{"formula": "(1 0 -1) Cs6Ta5ReOCl4F30 surface", "sg": "P1, triclinic", "case": "another cut", "xc": "r2SCAN+rVV10", "remark": "perhaps lowered by a distortion", "specific surface energy [J m⁻²]": 0.16}
{"formula": "NaLiCl2", "sg": "P3m1", "xc": "DFT (r2SCAN)", "atomic volume [Å^3/atom]": 21.9}